ZrVSe2Te2 [Pm, No. 6], +6.75% shear strain between [010] and [001] / PBE+D3(BJ) / calculated band gap: 0.00 eV